Simulation summary

At the r²SCAN level, cubic CoSr2H6 in Fm-3m shows a formation energy per atom of -0.57 eV per atom.
At the r²SCAN+rVV10 level, cubic Sr(BF4)2 (strontium tetrafluoroborate) in Fm-3m shows a formation energy per atom of -3.48 eV per atom. When Sr(BF4)2 (phase not stated) is measured, the formation enthalpy is -921 kcal/mol (298 K).
At the r²SCAN+rVV10 level, rhombohedral Zr2PCl2 in R-3m shows a formation energy per atom of -1.78 eV per atom.
At the r²SCAN+rVV10 level, cubic YbCl2 (ytterbium(II) chloride) in Fm-3m shows a formation energy per atom of -2.65 eV per atom. In the lab, YbCl2 (orthorhombic, Pbca) shows a formation enthalpy of -772 kJ/mol.